First-principles data

## In2MnBiS6 (P2_1/m, no. 11)
r²SCAN+rVV10 results
rms atomic displacement of bismuth per Cartesian direction at 0 K: 0.038 Å
rms atomic displacement of manganese per Cartesian direction at 0 K: 0.053 Å
rms atomic displacement of indium per Cartesian direction at 0 K: 0.041 Å
rms atomic displacement of sulfur per Cartesian direction at 0 K: 0.054 Å

## BaPd(PO4)2 (C2/m)
r²SCAN results
rms atomic displacement of barium per Cartesian direction at 0 K: 0.041 Å
rms atomic displacement of palladium per Cartesian direction at 0 K: 0.030 Å
rms atomic displacement of phosphorus per Cartesian direction at 0 K: 0.039 Å
rms atomic displacement of oxygen per Cartesian direction at 0 K: 0.058 Å

## ordered ZnTe0.5Se0.5 (P3m1, no. 156)
r²SCAN+rVV10 results
rms atomic displacement of zinc per Cartesian direction at 0 K: 0.049 Å
rms atomic displacement of tellurium per Cartesian direction at 0 K: 0.039 Å
rms atomic displacement of selenium per Cartesian direction at 0 K: 0.043 Å

## gallium sesquitelluride (Ga2Te3) (Imm2, no. 44)
r²SCAN+rVV10 results
rms atomic displacement of gallium per Cartesian direction at 0 K: 0.047 Å
rms atomic displacement of tellurium per Cartesian direction at 0 K: 0.043 Å

## BaV(PO4)2 (C2/m)
r²SCAN+U results
rms atomic displacement of barium per Cartesian direction at 0 K: 0.040 Å
rms atomic displacement of vanadium per Cartesian direction at 0 K: 0.038 Å
rms atomic displacement of phosphorus per Cartesian direction at 0 K: 0.040 Å
rms atomic displacement of oxygen per Cartesian direction at 0 K: 0.059 Å

## Sn2Zn2SbAs3 (C2, no. 5)
r²SCAN+rVV10 results
rms atomic displacement of zinc per Cartesian direction at 0 K: 0.049 Å
rms atomic displacement of tin per Cartesian direction at 0 K: 0.039 Å
rms atomic displacement of antimony per Cartesian direction at 0 K: 0.039 Å
rms atomic displacement of arsenic per Cartesian direction at 0 K: 0.042 Å

## BaAg2VS4 (I222)
r²SCAN results
rms atomic displacement of silver per Cartesian direction at 0 K: 0.056 Å
rms atomic displacement of barium per Cartesian direction at 0 K: 0.044 Å
rms atomic displacement of vanadium per Cartesian direction at 0 K: 0.048 Å
rms atomic displacement of sulfur per Cartesian direction at 0 K: 0.059 Å

## NH4NaPO3F·H2O (Pc)
r²SCAN+rVV10 results
rms atomic displacement of sodium per Cartesian direction at 0 K: 0.068 Å
rms atomic displacement of phosphorus per Cartesian direction at 0 K: 0.048 Å
rms atomic displacement of oxygen per Cartesian direction at 0 K: 0.071 Å
rms atomic displacement of nitrogen per Cartesian direction at 0 K: 0.075 Å
rms atomic displacement of hydrogen per Cartesian direction at 0 K: 0.141 Å
rms atomic displacement of fluorine per Cartesian direction at 0 K: 0.073 Å

## beta-Hg3K2Ge2S8
r²SCAN+rVV10 results
rms atomic displacement of potassium per Cartesian direction at 0 K: 0.067 Å
rms atomic displacement of mercury per Cartesian direction at 0 K: 0.044 Å
rms atomic displacement of germanium per Cartesian direction at 0 K: 0.043 Å
rms atomic displacement of sulfur per Cartesian direction at 0 K: 0.058 Å

## BaN (C2/m, no. 12)
r²SCAN+rVV10 results
rms atomic displacement of barium per Cartesian direction at 0 K: 0.040 Å
rms atomic displacement of nitrogen per Cartesian direction at 0 K: 0.071 Å

## BaB2S3O13 (Pnma, no. 62)
r²SCAN results
rms atomic displacement of barium per Cartesian direction at 0 K: 0.038 Å
rms atomic displacement of boron per Cartesian direction at 0 K: 0.054 Å
rms atomic displacement of sulfur per Cartesian direction at 0 K: 0.042 Å
rms atomic displacement of oxygen per Cartesian direction at 0 K: 0.062 Å

## MgNiW2O8 (P1)
r²SCAN+U results
rms atomic displacement of magnesium per Cartesian direction at 0 K: 0.050 Å
rms atomic displacement of nickel per Cartesian direction at 0 K: 0.040 Å
rms atomic displacement of tungsten per Cartesian direction at 0 K: 0.027 Å
rms atomic displacement of oxygen per Cartesian direction at 0 K: 0.054 Å

## stannic selenide (SnSe2) (I-42d, no. 122)
r²SCAN+rVV10 results
rms atomic displacement of tin per Cartesian direction at 0 K: 0.042 Å
rms atomic displacement of selenium per Cartesian direction at 0 K: 0.051 Å

## GeS (P3m1)
r²SCAN+rVV10 results
rms atomic displacement of germanium per Cartesian direction at 0 K: 0.050 Å
rms atomic displacement of sulfur per Cartesian direction at 0 K: 0.057 Å

## Pd2La2AsPO2 (P4mm, no. 99)
r²SCAN results
rms atomic displacement of lanthanum per Cartesian direction at 0 K: 0.034 Å
rms atomic displacement of palladium per Cartesian direction at 0 K: 0.042 Å
rms atomic displacement of arsenic per Cartesian direction at 0 K: 0.043 Å
rms atomic displacement of phosphorus per Cartesian direction at 0 K: 0.053 Å
rms atomic displacement of oxygen per Cartesian direction at 0 K: 0.058 Å

## monobasic potassium phosphate (KH2PO4) (Fdd2, no. 43)
r²SCAN results
rms atomic displacement of potassium per Cartesian direction at 0 K: 0.063 Å
rms atomic displacement of hydrogen per Cartesian direction at 0 K: 0.122 Å
rms atomic displacement of phosphorus per Cartesian direction at 0 K: 0.048 Å
rms atomic displacement of oxygen per Cartesian direction at 0 K: 0.066 Å

## V3NbO8 (Cm, no. 8)
r²SCAN+U results
rms atomic displacement of niobium per Cartesian direction at 0 K: 0.031 Å
rms atomic displacement of vanadium per Cartesian direction at 0 K: 0.038 Å
rms atomic displacement of oxygen per Cartesian direction at 0 K: 0.057 Å

## Ti2O9P2 (P-1, no. 2)
r²SCAN results
rms atomic displacement of titanium per Cartesian direction at 0 K: 0.041 Å
rms atomic displacement of phosphorus per Cartesian direction at 0 K: 0.042 Å
rms atomic displacement of oxygen per Cartesian direction at 0 K: 0.062 Å

## GaGeAsS (P3m1)
r²SCAN+rVV10 results
rms atomic displacement of gallium per Cartesian direction at 0 K: 0.045 Å
rms atomic displacement of germanium per Cartesian direction at 0 K: 0.043 Å
rms atomic displacement of arsenic per Cartesian direction at 0 K: 0.043 Å
rms atomic displacement of sulfur per Cartesian direction at 0 K: 0.053 Å

## ZnCu2GeSe2S2 (Fmm2, no. 42)
r²SCAN results
rms atomic displacement of copper per Cartesian direction at 0 K: 0.052 Å
rms atomic displacement of zinc per Cartesian direction at 0 K: 0.049 Å
rms atomic displacement of germanium per Cartesian direction at 0 K: 0.041 Å
rms atomic displacement of selenium per Cartesian direction at 0 K: 0.042 Å
rms atomic displacement of sulfur per Cartesian direction at 0 K: 0.050 Å

## LaCoIrO6 (P312)
r²SCAN+U results
rms atomic displacement of lanthanum per Cartesian direction at 0 K: 0.036 Å
rms atomic displacement of cobalt per Cartesian direction at 0 K: 0.035 Å
rms atomic displacement of iridium per Cartesian direction at 0 K: 0.027 Å
rms atomic displacement of oxygen per Cartesian direction at 0 K: 0.056 Å

## AuSbO4 (Cc, no. 9)
r²SCAN results
rms atomic displacement of gold per Cartesian direction at 0 K: 0.027 Å
rms atomic displacement of antimony per Cartesian direction at 0 K: 0.029 Å
rms atomic displacement of oxygen per Cartesian direction at 0 K: 0.056 Å

## Hg2MgS3 (Cmc2_1, no. 36)
r²SCAN+rVV10 results
rms atomic displacement of magnesium per Cartesian direction at 0 K: 0.061 Å
rms atomic displacement of mercury per Cartesian direction at 0 K: 0.048 Å
rms atomic displacement of sulfur per Cartesian direction at 0 K: 0.055 Å

## Na2ZnGe2S6 (Cc)
r²SCAN results
rms atomic displacement of sodium per Cartesian direction at 0 K: 0.085 Å
rms atomic displacement of zinc per Cartesian direction at 0 K: 0.051 Å
rms atomic displacement of germanium per Cartesian direction at 0 K: 0.043 Å
rms atomic displacement of sulfur per Cartesian direction at 0 K: 0.058 Å